Calculated properties

FePbGe in P4/mbm
functional: r²SCAN
remark: doubtful
total-energy difference E − E(ordered Ima2): -14.09 meV/atom